Computed values

- Pt6PdSc (P4/mmm): r2SCAN volume per atom 15.5 Å^3/atom
- chalcopyrite zinc tin arsenide: r2SCAN+rVV10 proportion of the equilibrium crystal habit covered by {001} faces 3.1 %